First-principles data

Crystal; System; Method; Remark; Isotropic part of the ¹¹⁵In hyperfine interaction [MHz]; Axial hyperfine parameter b for indium-115 (with A∥ = a + 2b) [MHz]
bixbyite In2O3; silver incorporated on the indium sublattice, charge -1, spin 1/2, on the In site with 6 O at a mean 2.19 Å, about C2 symmetry, nucleus: In with 6 O at 2.15 to 2.23 Å, 3.34 Å from the atom with the most spin, mean of 2 alike; r²SCAN on HSE06 geometries; the isotropic part lacks core polarization; -52.2; 0.72
InP; phosphorus-on-indium antisite, charge +1, spin 1/2, about C3v symmetry, nucleus: In with 4 P at 2.55 to 2.57 Å, 2.57 Å from the atom with the most spin, mean of 3 alike; HSE06; "its structure isn't quite that of the measured centre; rough, as it's sensitive to the k-mesh; the isotropic part lacks core polarization"; -5.08; 5.44